* Ga₂AlAs₃ in P3m1, #156: GFN1-xTB (tight binding) volume 23.2 Å³ per atom